* gas-phase dissociative ionization e⁻ + WPhF5 → WF5 + Ph⁺ + 2 e⁻: ωB97M-V//ωB97X-D3(BJ) (remark: not checked against measurements) 0 K thermochemical limit for the reaction 10.46 eV
* gas-phase dissociative ionization e⁻ + Ir(C5Me5)(CO) → Ir(CO) + C5Me5⁺ + 2 e⁻: B2GP-PLYP-D3(BJ)//ωB97X-D3(BJ) (remark: not checked against measurements; a ground state's spin is unsure) 0 K thermochemical limit for the reaction 10.24 eV
* gas-phase electron-impact dissociative ionization VO(NH₂)₂ + e⁻ → NH₂⁺ + VO(NH₂) + 2e⁻: CCSD(T)//ωB97X-D3(BJ) (remark: not checked against measurements; some of this molecule's thresholds have a large triples correction) 0 K thermochemical limit for the reaction 15.49 eV
* gas-phase reaction e + WH₂F → WH₂⁺ + F + 2e with rearrangement of the fragment ion: r2SCAN-D4//ωB97X-D3(BJ) (remark: not checked against measurements) 0 K thermochemical limit for the reaction 14.28 eV
* gas-phase negative ion formation via e⁻ + SiHClI → SiHI⁻ + Cl: ωB97M-V//ωB97X-D3(BJ) (remark: not checked against measurements) 0 K thermochemical limit for the reaction 1.83 eV
* gas-phase electron-impact dissociative ionization As(SH) + e⁻ → As⁺ + SH + 2e⁻: B2GP-PLYP-D3(BJ)//ωB97X-D3(BJ) (remark: not checked against measurements; an atom's spin-orbit lowering may be too small) 0 K thermochemical limit for the reaction 12.12 eV
* gas-phase electron-impact dissociative ionization WF₅(OH) + e⁻ → OH⁺ + WF₅ + 2e⁻: PBE0-D3(BJ)//ωB97X-D3(BJ) (remark: not checked against measurements) 0 K thermochemical limit for the reaction 17.01 eV
* the gas-phase dissociative ionization e⁻ + RhCl(CO)3 → Rh(CO)3⁺ + Cl + 2 e⁻: PBE0-D3(BJ)//ωB97X-D3(BJ) (remark: not checked against measurements) 0 K thermochemical limit for the reaction 11.12 eV
* gas-phase dissociative ionization e⁻ + GaMe2(GeH3) → GaMe(GeH3) + CH3⁺ + 2 e⁻: B2GP-PLYP-D3(BJ)//ωB97X-D3(BJ) (remark: not checked against measurements) 0 K thermochemical limit for the reaction 12.86 eV
* polar dissociation of an isolated AsH₂(CF₃) molecule to AsH₂⁺ and CF₃⁻ by electron impact: r2SCAN-D4//ωB97X-D3(BJ) (remark: not checked against measurements) 0 K thermochemical limit for the reaction 10.69 eV
* gas-phase dissociative attachment (e + YO(OH) → OH⁻ + YO): r2SCAN-D4//ωB97X-D3(BJ) (remark: not checked against measurements) 0 K thermochemical limit for the reaction 2.94 eV
* electron-induced dipolar dissociation of gaseous Ir(O)H₂ into H⁻ and Ir(O)H⁺: r2SCAN-D4//ωB97X-D3(BJ) (remark: not checked against measurements) 0 K thermochemical limit for the reaction 11.60 eV
* gas-phase dissociative electron attachment e⁻ + PCl2(NHtBu) → PCl2 + NHtBu⁻: r2SCAN-D4//ωB97X-D3(BJ) (remark: not checked against measurements) 0 K thermochemical limit for the reaction 2.39 eV
* gas-phase dissociative electron attachment e⁻ + MoOCl(OiPr) → MoCl(OiPr) + O⁻: PBE0-D3(BJ)//ωB97X-D3(BJ) (remark: not checked against measurements) 0 K thermochemical limit for the reaction 5.16 eV
* polar dissociation of an isolated Ni(CO)₂(NH₃) molecule to Ni(CO)₂⁻ and NH₃⁺ by electron impact: r2SCAN-D4//ωB97X-D3(BJ) (remark: not checked against measurements; the double hybrid and the other functionals disagree) 0 K thermochemical limit for the reaction 10.27 eV
* gas-phase electron-impact dissociative ionization SnH₂Br + e⁻ → SnH₂⁺ (weakly bound complex) + Br + 2e⁻: PBE0-D3(BJ)//ωB97X-D3(BJ) (remark: not checked against measurements) 0 K thermochemical limit for the reaction 10.18 eV
* gas-phase ion-pair formation e⁻ + Cu(NEtMe) → Cu⁻ + NEtMe⁺ (rearranged) + e⁻: CCSD(T)//ωB97X-D3(BJ) (remark: not checked against measurements) 0 K thermochemical limit for the reaction 6.15 eV
* gas-phase dissociative ionization e⁻ + MoO2(Me-amd)2 → MoO(Me-amd)2⁺ + O + 2 e⁻, Me-amd: N,N'-dimethylacetamidinato: PBE0-D3(BJ)//ωB97X-D3(BJ) (remark: not checked against measurements) 0 K thermochemical limit for the reaction 10.43 eV
* dissociative (e,2e) reaction of gas-phase TeHI leading to neutral TeH and the I⁺ ion: ωB97M-V//ωB97X-D3(BJ) (remark: not checked against measurements) 0 K thermochemical limit for the reaction 11.78 eV
* gas-phase dissociative electron attachment e⁻ + SiHMe2Cl → SiHMe2 + Cl⁻: B2GP-PLYP-D3(BJ)//ωB97X-D3(BJ) (remark: not checked against measurements) 0 K thermochemical limit for the reaction 1.37 eV
* gas-phase dissociative ionization e⁻ + Mo(NtBu)2Br2 → Mo(NtBu)2Br + Br⁺ + 2 e⁻: B2GP-PLYP-D3(BJ)//ωB97X-D3(BJ) (remark: not checked against measurements; spin-contaminated) 0 K thermochemical limit for the reaction 15.73 eV
* gas-phase EI fragmentation RuCl₃(OH) + e⁻ → [RuCl₂(OH)]⁺ + Cl + 2e⁻: r2SCAN-D4//ωB97X-D3(BJ) (remark: not checked against measurements) 0 K thermochemical limit for the reaction 11.52 eV
* the gas-phase dissociative electron attachment e⁻ + PdOCl → PdCl + O⁻: r2SCAN-D4//ωB97X-D3(BJ) (remark: not checked against measurements) 0 K thermochemical limit for the reaction 1.76 eV
* gas-phase dissociative electron attachment e⁻ + InMe(OEt) → In(OEt)⁻ + CH3: r2SCAN-D4//ωB97X-D3(BJ) (remark: not checked against measurements) 0 K thermochemical limit for the reaction 0.32 eV
* the gas-phase dissociative electron attachment e⁻ + Re(NH2) → Re + NH2⁻: B2GP-PLYP-D3(BJ)//ωB97X-D3(BJ) (remark: not checked against measurements) 0 K thermochemical limit for the reaction 2.01 eV
* the gas-phase dissociative ionization e⁻ + BF3(OH2) → BF3 + H2O⁺ + 2 e⁻: ωB97M-V//ωB97X-D3(BJ) (remark: not checked against measurements) 0 K thermochemical limit for the reaction 12.80 eV
* the gas-phase dissociative electron attachment e⁻ + C2F3Br → CFBr + CF2⁻, parent molecule: bromotrifluoroethylene: CCSD(T)//ωB97X-D3(BJ) (remark: not checked against measurements) 0 K thermochemical limit for the reaction 3.36 eV
* gas-phase dissociative electron attachment e⁻ + SeMe(NHMe) → Se(NHMe)⁻ + CH3: CCSD(T)//ωB97X-D3(BJ) (remark: not checked against measurements) 0 K thermochemical limit for the reaction 0.86 eV
* gas-phase EI fragmentation ZrOBr + e⁻ → [ZrO]⁺ + Br + 2e⁻: B2GP-PLYP-D3(BJ)//ωB97X-D3(BJ) (remark: not checked against measurements) 0 K thermochemical limit for the reaction 11.00 eV
* gas-phase dissociative electron attachment e⁻ + SnCl3(OSiMe3) → SnCl3 + OSiMe3⁻: r2SCAN-D4//ωB97X-D3(BJ) (remark: not checked against measurements) 0 K thermochemical limit for the reaction 0.85 eV
* polar dissociation of an isolated HfCl₂(NH₂) molecule to HfCl₂⁺ and NH₂⁻ by electron impact: CCSD(T)//ωB97X-D3(BJ) (remark: not checked against measurements) 0 K thermochemical limit for the reaction 11.37 eV
* gas-phase EI fragmentation SiCl₂(OH₂) + e⁻ → [SiCl(OH₂)]⁺ + Cl + 2e⁻: r2SCAN-D4//ωB97X-D3(BJ) (remark: not checked against measurements) 0 K thermochemical limit for the reaction 10.81 eV